{"formula": "wurtzite AlN alloyed with B at 8.33% of the cation sites", "case": "(0001) film, equibiaxial strain +2%, one SQS realization (Al44B4N48), single polarization domain", "xc": "GGA-PBEsol", "remark": "the same calculation in r2SCAN+rVV10 missed its lab check", "piezoelectric strain coefficient d33,f of a clamped thin film, normal to the film plane [pm/V]": 6.46}
{"formula": "wurtzite AlN with In on 33.3% of the cation sites", "case": "(0001) film at -2% biaxial strain, one quasi-random Al32In16N48 cell, single domain", "xc": "r²SCAN", "remark": "the same calculation in r2SCAN+rVV10 missed its lab check", "piezoelectric strain coefficient d33,f of a clamped thin film, normal to the film plane [pm/V]": 2.53}
{"formula": "wurtzite Al0.75Sc0.25N with O on 6.25% of the anion sites and compensating vacancies on 2.08% of the cation sites", "case": "(0001) film at +1% biaxial strain, one quasi-random Al35Sc12N45O3 cell, single domain", "xc": "r²SCAN", "remark": "the same calculation in r2SCAN+rVV10 missed its lab check", "piezoelectric strain coefficient d33,f of a clamped thin film, normal to the film plane [pm/V]": 9.68}
{"formula": "polar orthorhombic (Pca21) Hf0.5Zr0.5O2 with Ga on 12.5% of the cation sites and Ta on 12.5% of the cation sites", "case": "zero stress, single Hf12Zr12Ga4Ta4O64 SQS, single domain, axis 1 ∥ long axis, axis 3 ∥ P (fluorite reference)", "xc": "GGA-PBEsol", "remark": "not checked against measurements; functionals disagree widely", "d33,f of a substrate-clamped film along the c axis [pm/V]": -5.27}
{"formula": "La-doped ferroelectric orthorhombic HfO2 (Pca2_1) with 12.5% of the cations substituted, the dopants clustered on neighboring sites and charge-compensating vacancies on 3.12% of the O sites", "case": "fully relaxed Hf28La4O62 supercell, single-domain, x_1 along the long axis and x_3 along P, with P referenced to fluorite", "xc": "HSE", "remark": "not checked against measurements; the polar phase is strongly distorted; functionals disagree widely", "d33,f of a substrate-clamped film along the c axis [pm/V]": -1.48}
{"formula": "polar Pca2₁ phase of HfO2 with 6.25 cat.% Sr and compensating vacancies on 3.12% of O sites", "case": "film orientation (001), biaxial strain -2%, alloy model: one Hf30Sr2O62 SQS, domain state: single, tensor axes: 1 = long axis, 3 = P direction from the fluorite reference", "xc": "r²SCAN", "remark": "not checked against measurements", "piezoelectric strain coefficient d33,f of a clamped thin film, normal to the film plane [pm/V]": -1.96}
{"formula": "wz-ZnO", "case": "(0001)-oriented film, ε = +2% (biaxial), monodomain", "xc": "GGA-PBEsol", "remark": "not checked against measurements; may be wrong, to judge by measurements", "piezoelectric strain coefficient d33,f of a clamped thin film, normal to the film plane [pm/V]": 8.55}
{"formula": "polar orthorhombic (Pca21) Hf0.5Zr0.5O2 with Y on 6.25% of the cation sites and Ta on 6.25% of the cation sites", "case": "(001) film at +2% biaxial strain, one quasi-random Hf14Zr14Y2Ta2O64 cell, single domain, axis 1 the long one and 3 along the polarization as counted from fluorite", "xc": "r²SCAN+rVV10", "remark": "not checked against measurements", "piezoelectric strain coefficient d33,f of a clamped thin film, normal to the film plane [pm/V]": -6.63}